Computed values

Formula & System & Method & Remark & Ionization potential [eV] \\
\hline
TiSnTeSSe$_2$ & sheet, ε$_{biax}$ = +2% in plane & rSCAN & - & 5.92 \\
InCr$_3$O$_4$Cl$_4$ & sheet, ε$_{biax}$ = -1.5% in plane & PBEsol & doubtful & 5.30 \\